Calculated properties

| Compound | Symmetry | Case | Method | Remark | ⁶⁹Ga isotropic hyperfine coupling [MHz] | Dipolar hyperfine coupling T(⁶⁹Ga) (A∥ = A_iso + 2T) [MHz] |
|---|---|---|---|---|---|---|
| monoclinic Ga2O3 | - | W_{Ga} defect, charge +1, spin 1, on the Ga site with 6 O at a mean 2.00 Å, about C1 symmetry, nucleus: Ga with 6 O at 1.91 to 2.13 Å, 3.13 Å from the atom with the most spin | PBEsol on HSE06 geometries | the isotropic part lacks core polarization | 162 | 1.60 |
| rutile GeO2 | P42/mnm, No. 136 | (Ga_{Ge} + Al_{Ge}) complex, charge -1, spin 1/2, about Cs symmetry, nucleus: Ga with 6 O at 1.89 to 2.05 Å, part of the defect, 2.05 Å from the atom with the most spin | HSE06 hybrid DFT | the isotropic part lacks core polarization | -37.9 | -0.62 |
| wurtzite GaN | P63mc, No. 186 | (Si_{Ga} + Ca_{Ga}) complex, charge +1, spin 1/2, about C1 symmetry, nucleus: Ga with 4 N at 1.93 to 1.96 Å, 1.96 Å from the atom with the most spin | r²SCAN on HSE06 geometries | the isotropic part lacks core polarization; in a test radical the isotropic part was over 25% off the all-electron value | -93.3 | 2.33 |
| 4H-SiC | P63mc, No. 186 | (Ti_{Si} + Ga_{Si}) complex, 4H polytype, charge 0, spin 1/2, on the hexagonal site of Si and the quasi-cubic site of Si, about Cs symmetry, nucleus: Ga with 4 C at 1.98 to 2.05 Å, part of the defect, 2.02 Å from the atom with the most spin | PBEsol on HSE06 geometries | probably depends on the cell's size; the isotropic part lacks core polarization | -38.4 | 14.8 |